Calculations on a neutral native zirconium interstitial in ScHfZr₆ in P-6m2 (24-atom simulation cell, with respect to the elemental phases) with HSE06 (remark: doubtful: it includes the strain energy of another functional's geometry) yield a formation energy of 3.48 eV. Calculations on a neutral W-on-Co antisite (site 1 of 4) in Nb2WCo9 in P4/mmm (48-atom cell, from the pure elements) with MACE-MPA-0 (machine-learned potential) yield a formation energy of 1.18 eV. Calculations on a neutral antimony vacancy (site 5 of 7) in In₃Ga₂Al₂Sb₇ in Cm (42-atom simulation cell, with respect to the elemental phases) with PET-OMat-S (machine-learned potential) yield a formation energy of 2.01 eV. With HSE06, we obtain for a neutral cobalt-on-iron antisite in Mg₂FeCo₃ in R-3m (24-atom simulation cell, with respect to the elemental phases) (remark: doubtful: it includes the strain energy of another functional's geometry) a formation energy of -0.26 eV. With r2SCAN, we obtain for a neutral arsenic vacancy (site 2 of 5) in Ga₇PAs₅Sb in Cm (42-atom simulation cell, with respect to the elemental phases) (remark: doubtful) a formation energy of 3.78 eV. With HSE06, we obtain for a neutral iridium vacancy in MgIrAgIn in F-43m (32-atom simulation cell, with respect to the elemental phases) (remark: doubtful: it includes the strain energy of another functional's geometry) a formation energy of 0.20 eV. With r2SCAN, we obtain for a neutral tin-on-silicon antisite in SnSiGe₂ in P-4m2 (32-atom simulation cell, with respect to the elemental phases) a formation energy of -0.02 eV. With SevenNet-l3i5+D3(BJ) (machine-learned potential), we obtain for a neutral Be vacancy (site 1 of 2) in Be2H3BO5 in P1 (33-atom cell, from the pure elements) a formation energy of 9.24 eV. With SevenNet-l3i5 (machine-learned potential), we obtain for a neutral Zn vacancy (site 3 of 5) in CuZn15 in P-6m2 (48-atom cell, Zn-rich) a formation energy of 0.30 eV. Calculations on a neutral niobium vacancy in Ta₂Nb₂Mn in I4/mmm (25-atom simulation cell, with respect to the elemental phases) with PET-OMat-S (machine-learned potential) yield a formation energy of 2.63 eV. Calculations on a neutral yttrium vacancy (9-fold site) in Y₅InAl₂ in Fmmm (32-atom simulation cell, with respect to the elemental phases) with vdW-DF3-opt1 (remark: doubtful: it includes the strain energy of another functional's geometry) yield a formation energy of 2.47 eV. Calculations on a neutral In-on-Y antisite in YCuIn5 in P4/mmm (28-atom cell, from the pure elements) with PBEsol (remark: doubtful) yield a formation energy of 2.46 eV. With MS0, we obtain for a neutral calcium-on-rubidium antisite in RbCaCl₃ in R3c (40-atom simulation cell, with respect to the elemental phases) (remark: doubtful: it includes the strain energy of another functional's geometry) a formation energy of 1.89 eV. Calculations on a neutral iridium vacancy (next to 1 Co, 8 Ir and 3 Ni) in Ir₆CoNi in C2/m (32-atom simulation cell, with respect to the elemental phases) with BEEF-vdW (remark: doubtful: it includes the strain energy of another functional's geometry) yield a formation energy of 1.49 eV. Calculations on a neutral In vacancy in InGa3NAs3 in Pm (32-atom cell, from the pure elements) with r2SCAN yield a formation energy of 2.65 eV. Calculations on a neutral selenium-on-ruthenium antisite in RuSeTe in P2₁3 (24-atom simulation cell, with respect to the elemental phases) with r2SCAN+rVV10 yield a formation energy of 3.88 eV. With PBEsol, we obtain for a neutral H interstitial in RbH4VO2F4 in C2/c (24-atom cell, from the pure elements) a formation energy of 1.42 eV. Calculations on a neutral In vacancy in VNi6In in P4/mmm (32-atom cell, from the pure elements) with HSE06 (remark: doubtful: it includes the strain energy of another functional's geometry) yield a formation energy of 2.86 eV. Calculations on a neutral silver-on-bismuth antisite in Pd₆AgBi in P4/mmm (32-atom simulation cell, with respect to the elemental phases) with PET-OMat-S (machine-learned potential) yield a formation energy of 1.25 eV. With PBEsol, we obtain for a neutral Ti-on-Si antisite (site 8 of 8) in Zr2Ti5NiSi8 in Pm (32-atom cell, from the pure elements) a formation energy of 2.64 eV. Calculations on a neutral Te vacancy in Pd4Ag3Te in I4/mmm (32-atom cell, from the pure elements) with BEEF-vdW (remark: doubtful: it includes the strain energy of another functional's geometry) yield a formation energy of 1.41 eV. With SCAN+rVV10, we obtain for a neutral bromine-on-sodium antisite (site 1 of 2) in Na₂CdSnBr₆ in R3 (30-atom simulation cell, with respect to the elemental phases) (remark: doubtful: it includes the strain energy of another functional's geometry) a formation energy of 3.66 eV. Calculations on a neutral In-on-Ag antisite in AgCuIn4 in Cccm (36-atom cell, from the pure elements) with HSE06 (remark: doubtful: it includes the strain energy of another functional's geometry) yield a formation energy of 0.72 eV. With r2SCAN, we obtain for a neutral antimony vacancy in SrCu₂SnSb₂ in P-3m1 (24-atom simulation cell, with respect to the elemental phases) a formation energy of 2.38 eV.